| Compound | Symmetry | Case | Method | Remark | Result |
|---|---|---|---|---|---|
| Sc₂TiSiC | P4/mmm, No. 123 | at the lattice parameters of Sc₂TiGaC | DFT-r2SCAN | without LO-TO splitting | highest zone-center phonon frequency 607 cm-1 |
| InGaPAs | P222₁, No. 17 | - | PET-OMAD-S (machine-learned potential) | - | volume 24.0 Å³/atom |
| InGaAlN₃ | P3m1, No. 156 | - | PET-OMat-S (machine-learned potential) | - | elastic constant C44 72.94 GPa; Poisson's ratio (Hill average) 0.261; Vickers hardness (empirical estimate) 13.07 GPa; longitudinal speed of sound in a polycrystal 6.976 km/s; transverse speed of sound in a polycrystal 3.966 km/s; elastic Debye temperature 561.8 K |
| NbOClBr2 | C2 | -1.6% uniaxial strain along [100] | r²SCAN+D3(BJ)-ATM | - | energy relative to the unstrained cell 0.442 meV/atom; uniaxial stress, positive in tension -0.358 GPa |
| AgAlSe2 | P3m1 | - | r²SCAN+D3(BJ) | - | formation energy -0.64 eV/atom |
| Ga₂AlSb₃ | I4̄m2, No. 119 | - | evGW0@r²SCAN | - | calculated smallest direct gap 1.296 eV |
| Sn6S2Se3Te | C2/m | - | optB88-vdW | doubtful: it includes the strain energy of another functional's geometry | formation energy -0.47 eV/atom |
| YIrGa5 | P4/mmm | - | DFT-HSE06 | - | formation energy -0.65 eV/atom |